PBE+D3(BJ) predicts that a freestanding sheet of Mo<sub>3</sub>SnTe<sub>8</sub> (+2.4% biaxial strain in its plane) (remark: doubtful) has a work function Φ of 4.56 eV. r²SCAN predicts that a freestanding sheet of HfTiSe<sub>2</sub>Te<sub>2</sub> (remark: doubtful) has a work function Φ of 5.06 eV. GGA-PBEsol predicts that a sheet of WReSSe3 (+1.5% biaxial strain in its plane) (remark: doubtful) has a work function Φ of 4.16 eV. GGA-PBE gives a sheet of WZrS4 a work function Φ of 5.40 eV.